Calculated properties

Crystal; Symmetry; Method; Mixing enthalpy with respect to R3c LiTaO3 and R3c LiNbO3 [meV per atom]
Li2TaNbO6; R3; PBEsol; 1.800